formula  symmetry  theory  valence-band spin splitting [meV]  valence-band spin-splitting strength αv [eV Å]  SOC-induced conduction-band spin splitting [meV]  conduction band spin splitting parameter αc [eV Å]
AuKGeS3  #14  r²SCAN with spin–orbit coupling  0.00  0.00  0.00  0.00